With DFT-r2SCAN, we obtain for NbNi$_{2}$Pt$_{6}$ (space group C2/m, No. 12) a plasma frequency of 2.98 eV, a root mean square (RMS) electron velocity on the Fermi surface of 2.75 ×10⁵ m/s, a product of electrical resistivity ρ and carrier mean free path λ of 17.1 ×10⁻¹⁶ Ω m², a smallest principal plasma frequency of 2.59 eV, a maximum Drude plasma frequency of 3.32 eV and a ρλ product along the best axis of 13.4 ×10⁻¹⁶ Ω m².

Calculations on Y$_{6}$ZnIn$_{2}$ (space group P-62m, No. 189) with DFT-r2SCAN yield a plasma frequency of 2.99 eV, a root mean square (RMS) electron velocity on the Fermi surface of 4.12 ×10⁵ m/s, a product of electrical resistivity ρ and carrier mean free path λ of 23.9 ×10⁻¹⁶ Ω m², a smallest principal plasma frequency of 1.26 eV, a maximum Drude plasma frequency of 4.87 eV and a ρλ product along the best axis of 9.37 ×10⁻¹⁶ Ω m².

With r2SCAN+rVV10, we obtain for La$_{2}$WTe$_{6}$O$_{18}$ (space group P3c1, No. 158) a d$_{NN}$(W–O) of 1.78 Å, a d$_{NN}$(Te–O) of 1.85 Å and a d$_{NN}$(La–O) of 2.48 Å.

With DFT-r2SCAN, we obtain for VNi$_{3}$Pt$_{6}$ (space group P2$_{1}$/m, No. 11) a ⟨q$_{Bader}$⟩(V) of 1.36 e, a ⟨q$_{Bader}$⟩(Ni) of 0.44 e and a ⟨q$_{Bader}$⟩(Pt) of -0.45 e.

With DFT-r2SCAN, we obtain for Sc$_{3}$RuGa$_{3}$Si$_{2}$ (space group P-62m, No. 189) an electronic density of states at the Fermi level N(E$_{F}$) of 0.23 per eV per atom.

With r2SCAN+U, we obtain for NiCr$_{3}$(OH)$_{6}$Cl$_{2}$ (space group R-3m, No. 166) a local magnetic moment on Ni of -1.69 μB, a local magnetic moment on Cr of 3.15 μB and a local magnetic moment on Cl of 0.05 μB.

With DFT-r2SCAN, we obtain for Sc2TaIr5B2 (space group P4/mbm) a CIELAB lightness L* of 77, a CIELAB a* (+ red, − green) of 0.00, a b* (CIELAB color) of 1 and a C* value in CIELAB color space of 1.

Calculations on Ca$_{2}$Pd$_{6}$BiSb (space group C2/m, No. 12) with DFT-r2SCAN yield an E$_{form}$ of -0.56 eV atom⁻¹.

With DFT-r2SCAN, we obtain for Pt5Cu6Au (space group Cmmm) an ε$_{1}$ at 633 nm of -9.9 and a dielectric loss factor ε″ at 633 nm wavelength of 17.

Calculations on Sc$_{5}$Mg$_{2}$Ir$_{2}$Au (space group P4/mbm, No. 127) with DFT-r2SCAN yield an ε$_{1}$ at 633 nm of -4.8 and a dielectric loss factor ε″ at 633 nm wavelength of 16.

With DFT-HSE06, we obtain for Cs$_{4}$PrAc$_{3}$S$_{8}$ (space group R-3m, No. 166) (remark: 4f levels left out) a bandgap calculated with spin–orbit coupling (SOC) of 3.32 eV.

With DFT-r2SCAN, we obtain for Hf$_{6}$ON (space group P-31c, No. 163) a number of electrons in occupied 5d states per Hf atom of 2.8, a Hf 5d-band center vs. E$_{F}$ (occupied states) of -1.97 eV, a number of electrons in occupied 2p states per O atom of 4.8, an O 2p-band center vs. E$_{F}$ (occupied states) of -7.43 eV, a number of electrons in occupied 2p states per N atom of 4.1 and a N 2p-band center vs. E$_{F}$ (occupied states) of -5.36 eV.

With r2SCAN+U, we obtain for Sr2MnNpO6 (space group P21/c) a local magnetic moment on Mn of 4.10 μB and a local magnetic moment on Np of 1.29 μB.

With DFT-r2SCAN, we obtain for Nb$_{3}$V$_{8}$Sn (space group P3m1, No. 156) an Im ε$_{inter}$ at ħω = 0.5 eV of 116, an Im ε$_{inter}$ at ħω = 0.75 eV of 66, an Im ε$_{inter}$ at ħω = 1 eV of 53, an Im ε$_{inter}$ at ħω = 1.25 eV of 46, an Im ε$_{inter}$ at ħω = 1.5 eV of 36 and an Im ε$_{inter}$ at ħω = 2 eV of 29.

With DFT-r2SCAN, we obtain for CuCdPtO$_{4}$ (space group Imma, No. 74) a DOS effective mass m$_{d}$* of the conduction band of 4.6 mₑ, a 300 K effective density of conduction-band states N$_{C}$ of 2.5e+20 cm⁻³, a CB1–CB2 separation within the CBM spin channel of 0.04 eV, a hole effective mass of 3.3 mₑ, a DOS effective mass m*$_{DOS}$ (holes) of 4.2 mₑ and a valence-band effective DOS at 300 K of 2.2e+20 cm⁻³.

Calculations on Ba$_{6}$AsSe$_{2}$Br$_{3}$ (space group C2/m, No. 12) with DFT-HSE06 yield a calculated E$_{gap}$ of 0.00 eV.

With r2SCAN+rVV10, we obtain for Tl$_{3}$AtCl$_{2}$ (space group C2/c, No. 15) a cell volume per atom of 36.1 A^3/atom.

Calculations on Co$_{3}$GeSb$_{5}$ (space group P2/m, No. 10) with DFT-r2SCAN yield a calculated E$_{gap}$ of 0.00 eV.

With r2SCAN+rVV10 shifted to the HSE06 gap, we obtain for Tl$_{5}$NpS$_{5}$ (space group P-1, No. 2) a calculated offset of the absorption onset above the band gap of 0.35 eV, a threshold energy for direct absorption of 10 per micrometer of 2.04 eV, a coefficient of direct absorption for 589 nm light of 13 per μm and a theoretical maximum power conversion efficiency of a 0.5 μm thick solar cell from direct absorption of 23.4 %.

With DFT-r2SCAN, we obtain for HfIrPtZn (space group I-4m2, No. 119) a ρλ product along the least favorable axis of 33.1 ×10⁻¹⁶ Ω m².

Calculations on YScGa$_{2}$ (space group Amm2, No. 38) with DFT-r2SCAN yield a number of electrons in occupied 4d states per Y atom of 2.0, an Y 4d-band center vs. E$_{F}$ (occupied states) of -1.76 eV, a number of electrons in occupied 3d states per Sc atom of 1.6, a Sc 3d-band center vs. E$_{F}$ (occupied states) of -1.23 eV, a number of electrons in occupied 4s states per Ga atom of 1.1 and a Ga 4s-band center vs. E$_{F}$ (occupied states) of -6.31 eV.

With r2SCAN+rVV10, we obtain for Fr$_{2}$Na$_{3}$Br$_{5}$ (space group C2/m, No. 12) a calculated smallest valence-to-conduction band separation at the same k-point of 4.34 eV, a bandgap calculated with spin–orbit coupling (SOC) of 4.22 eV and a calculated minimum vertical band gap in the presence of SOC of 4.22 eV.

Calculations on BaAu2O4 (space group I41/a) with DFT-r2SCAN yield a d$_{NN}$(Au–O) of 2.01 Å and a d$_{NN}$(Ba–O) of 2.76 Å.

Calculations on Ba$_{2}$LaAuO$_{6}$ (space group Fm-3m, No. 225) with DFT-r2SCAN yield a number of electrons in occupied 5p states per Ba atom of 5.9, an occupied Ba 5p band centre relative to the VBM of -10.92 eV, a number of electrons in occupied 5d states per La atom of 1.4, an occupied La 5d band centre relative to the VBM of -2.38 eV, a number of electrons in occupied 4f states per La atom of 0.3 and an occupied La 4f band centre relative to the VBM of -1.25 eV.

Calculations on MgRu$_{5}$Ga$_{6}$ (space group Immm, No. 71) with DFT-r2SCAN yield an optical reflectivity R at 450 nm of 44 %, an optical reflectivity R at 550 nm of 49 %, an optical reflectivity R at 633 nm of 53 % and an optical reflectivity R at 650 nm of 54 %.

With DFT-r2SCAN, we obtain for EuHg$_{2}$In (space group Fm-3m, No. 225) a number of electrons in occupied 5d states per Eu atom of 2.2, a Eu 5d-band center vs. E$_{F}$ (occupied states) of -3.12 eV, a number of electrons in occupied 4f states per Eu atom of 6.9, a Eu 4f-band center vs. E$_{F}$ (occupied states) of -0.51 eV, a number of electrons in occupied 5d states per Hg atom of 9.9 and a Hg 5d-band center vs. E$_{F}$ (occupied states) of -7.73 eV.

With DFT-r2SCAN, we obtain for KVO$_{2}$(HPO$_{4}$) (space group Pbca, No. 61) an average QTAIM atomic volume of K of 19.9 Å^3, an average QTAIM atomic volume of V of 6.9 Å^3, an average QTAIM atomic volume of H of 1.3 Å^3, an average QTAIM atomic volume of P of 2.8 Å^3 and an average QTAIM atomic volume of O of 16.5 Å^3.

With DFT-r2SCAN, we obtain for Sc2Co3Al (space group P63/mmc) a local magnetic moment on Sc of -0.27 μB and a local magnetic moment on Co of 1.63 μB.

With DFT-r2SCAN, we obtain for ScCu$_{2}$Ge$_{2}$ (space group I4/mmm, No. 139) a CIELAB lightness L* of 78, a CIELAB a* (+ red, − green) of 0.00, a b* (CIELAB color) of 6 and a C* value in CIELAB color space of 6.

Calculations on Cs$_{2}$RbGaO$_{3}$ (space group C2/m, No. 12) with DFT-r2SCAN yield an E$_{hull}$ of 10 meV atom⁻¹, a cohesive energy of 3.62 eV atom⁻¹ and a ρ$_{calc}$ of 4.97 g/cm³.

Calculations on Ra$_{2}$EuB$_{6}$O$_{12}$ (space group R-3, No. 148) with DFT-r2SCAN yield a bandgap calculated with spin–orbit coupling (SOC) of 0.00 eV.

With r2SCAN shifted to the HSE06 gap + spin-orbit coupling, we obtain for C$_{10}$H$_{18}$O$_{4}$Pb (space group P-1, No. 2) an index of refraction at 589 nm along a principal axis tilted 35° from a of 1.67, a refractive index at 589 nm for light polarized at 40° to b of 1.67 and a 589 nm refractive index for polarization 40° off the c-axis of 1.71.